{"formula": "monazite-type AmPO4", "xc": "r²SCAN", "V/N [Å3/atom]": 12}
{"formula": "α-NbO2", "sg": "I41/a", "xc": "GW (G0W0@r²SCAN)", "computed smallest direct band-gap energy Eg,dir [eV]": 1.39, "QP renormalization factor Z_VBM": 0.69, "quasiparticle weight at the conduction band minimum": 0.72, "computed band gap with SOC [eV]": 1.26, "computed smallest same-k valence-to-conduction gap with SOC [eV]": 1.39, "expt.": "band gap = 0.88 eV"}
{"formula": "Mo3PtCuN", "sg": "#198", "xc": "r²SCAN", "lightness (L*)": 84, "CIELAB a*": 0.00, "CIELAB b*": 3, "CIELAB chroma C*": 3}
{"formula": "Zr3Ti2Pt3", "sg": "#193", "xc": "r²SCAN", "remark": "metallic, and in good metals electrons carry most of the heat", "K/G": 2.42, "longitudinal elastic wave velocity (vl) [km s⁻¹]": 4.84, "sound velocity vT (shear mode) [km s⁻¹]": 2.50, "mean sound speed [km s⁻¹]": 2.80, "Debye temperature [K]": 316, "theoretical minimum κL [W/(m K)]": 0.79}